First-principles data

Task: estimate the HSE06 hybrid DFT result for Li4BaP2 in R-3m (on the lattice of Li4BaAs2).
Answer: theoretical smallest direct gap 1.999 eV

Task: estimate the TASK result for Zn3NF3 in Pm-3m.
Answer: theoretical smallest direct gap 4.585 eV

Q: What does r²SCAN+D4 give for monoclinic ordered CsIn0.5Ga0.5Se2 in C2?
A: The formation energy is -1.1 eV/atom.

Task: estimate the PET-MAD-S 1.6 (machine-learned potential) result for Mg2Cd2ZnSe5 in I-4m2.
Answer: elastic stiffness constant C44 26.13 GPa, Poisson's ratio (Hill) 0.333, polycrystalline P-wave velocity 4.048 km/s, polycrystalline shear wave velocity 2.027 km/s and elastic-constant Debye temperature TD 227.0 K

Task: estimate the HSE06 hybrid DFT result for trigonal ordered Mg0.5Hg0.5Se in P3m1.
Answer: theoretical Eg 1.0 eV

Q: What does PET-OMat-S (machine-learned potential) give for rhombohedral BaHfBi2 in R-3m (-1% biaxial strain in the (0001) plane)?
A: The volume per atom is 34 Å³/atom.

Task: estimate the PBEsol on HSE06 bands + SOC result for InGaZnO4 in R3m (at 8 GPa).
Answer: 300 K electron mobility averaged over x, y and z 319.4 cm² V⁻¹ s⁻¹, electron mobility (⊥ c, 300 K) 339.4 cm² V⁻¹ s⁻¹ and electron mobility (∥ c, 300 K) 279.2 cm² V⁻¹ s⁻¹
As measured, InGaZnO4 (amorphous) has an electron mobility of 19 cm²/(V s) (Hall mobility, high-quality film, annealed at 400 C), an electron mobility of 20.8 cm²/(V s) (7.7e+19 carriers per cm³, 298 K, Hall mobility, n-type, nominal target composition, film Zn content differs, van der Pauw) and an electron mobility of 15 cm²/(V s) (Hall mobility, high-quality film, as deposited, 3-5e19 carriers per cm3).

Q: What does r²SCAN+D3(BJ)-ATM give for orthorhombic Ge2Sn4SiC in Amm2 (-0.8% uniaxial strain along [100])?
A: The density of states within about 0.2 eV of the Fermi energy is 0.143 states/eV per atom, the total energy per atom referenced to zero strain is 0.444 meV per atom and the uniaxial stress σ (positive in tension) is -0.646 GPa.

Q: What does PBEsol+SOC give for tetragonal MnCo2Ga3 in P4/mmm (-3.6% biaxial strain in the (110) plane)?
A: The density of states within about 0.2 eV of the Fermi energy is 0.445 states/eV per atom, the max. atomic spin moment ms is 2.353 Bohr magnetons and the largest orbital moment magnitude on any atom is 0.015 Bohr magnetons.

Q: What does r²SCAN+rVV10 give for trigonal BaSnV2O8 in P-3m1 (remark: doubtful)?
A: The hole eff. mass (directional harmonic avg.) is 2.036 mₑ.

Task: estimate the r²SCAN+SOC result for tetragonal SrPd2Ge2 in I4/mmm.
Answer: theoretical Eg 0.0 eV
Measurements on it find a band gap of 0 eV (ThCr2Si2 type, a metal, no gap).

Q: What does r2SCAN meta-GGA give for tetragonal Cs2CrF5 in P4/mmm (remark: doubtful)?
A: The hole eff. mass (directional harmonic avg.) is 8.296 mₑ.

Q: What does MN15-L give for hexagonal Y2Cu2Te in P-6m2?
A: The density of states within about 0.2 eV of the Fermi energy is 0.626 states/eV per atom.

Q: What does HSE06+BSE give for rhombohedral Sc6YGaO12 in R-3?
A: The electron–hole binding energy of the lowest direct excitonic state is 0.772 eV, the lowest bright exciton energy is 5.476 eV and the RI at 589 nm (incl. excitons) is 2.091.

Q: What does DFT (PBEsol) give for orthorhombic Sr3SiCl2 in Immm (remark: doubtful: it relaxed to a cell whose proportions differ from the given one's by over 8%)?
A: The volume per atom is 30 Å³/atom.

Q: What does HSE12s give for tetragonal CuCd2GaS4 in I-4?
A: The theoretical smallest direct gap is 2.078 eV.